First-principles data

[r2SCAN] Co₈RuS₈ (Fm3̄m, #225): net moment = 0.00 μB/atom
[r2SCAN+rVV10] Ba₂Mn₃O₂P₂ (I4/mmm, #139): net moment = 0.00 μB/atom
[r2SCAN] Cs₂F₅KTl₂ (P4₂/m, #84): net moment = 0.00 μB/atom
[r2SCAN] AlBaOSb (P6₃mc, #186): net moment = 0.00 μB/atom